Computed values

Formula & Space group & Theory & Mean density of states in a window of roughly ±0.4 eV centred on E$_F$ [states/eV per atom] \\
\hline
SnGe$_{10}$C$_3$ & No. 44 & DFT-PBEsol & 0.216 \\